DFT results

Within r2SCAN, La2Ru2Al3 (C2/m) is found to have an interband ε2 at 0.5 eV of 59, an interband ε2 at 0.75 eV of 42, an interband ε2 at 1 eV of 39, an interband ε2 at 1.25 eV of 33, an interband ε2 at 1.5 eV of 27 and an interband ε2 at 2 eV of 20. MgIn2Sn2 (P4/mbm) was studied in r2SCAN, where its interband ε2 at 0.5 eV equals 146, its interband ε2 at 0.75 eV equals 90, its interband ε2 at 1 eV equals 65, its interband ε2 at 1.25 eV equals 48, its interband ε2 at 1.5 eV equals 47 and its interband ε2 at 2 eV equals 27. Nb2Ru5B2Sb (P4/mbm) was studied in r2SCAN, where its interband ε2 at 0.5 eV equals 7.3, its interband ε2 at 0.75 eV equals 5.6, its interband ε2 at 1 eV equals 20, its interband ε2 at 1.25 eV equals 30, its interband ε2 at 1.5 eV equals 27 and its interband ε2 at 2 eV equals 28. Ca6PdPt2 (Immm) was studied in r2SCAN, where its interband ε2 at 0.5 eV equals 17, its interband ε2 at 0.75 eV equals 27, its interband ε2 at 1 eV equals 30, its interband ε2 at 1.25 eV equals 32, its interband ε2 at 1.5 eV equals 29 and its interband ε2 at 2 eV equals 15. BaAg5Ga2 (Immm) was studied in r2SCAN, where its interband ε2 at 0.5 eV equals 59, its interband ε2 at 0.75 eV equals 43, its interband ε2 at 1 eV equals 36, its interband ε2 at 1.25 eV equals 33, its interband ε2 at 1.5 eV equals 22 and its interband ε2 at 2 eV equals 13. Pd7CuP2 (I4/mmm) was studied in r2SCAN, where its interband ε2 at 0.5 eV equals 74, its interband ε2 at 0.75 eV equals 42, its interband ε2 at 1 eV equals 36, its interband ε2 at 1.25 eV equals 28, its interband ε2 at 1.5 eV equals 17 and its interband ε2 at 2 eV equals 15. Within r2SCAN+rVV10, La5BiTe4 (I4/mmm) is found to have an interband ε2 at 0.5 eV of 10, an interband ε2 at 0.75 eV of 3.0, an interband ε2 at 1 eV of 2.0, an interband ε2 at 1.25 eV of 2.9, an interband ε2 at 1.5 eV of 3.2 and an interband ε2 at 2 eV of 4.8. Pt4Ag (Immm) was studied in r2SCAN, where its interband ε2 at 3 eV equals 11 and its interband ε2 at 5 eV equals 4.8.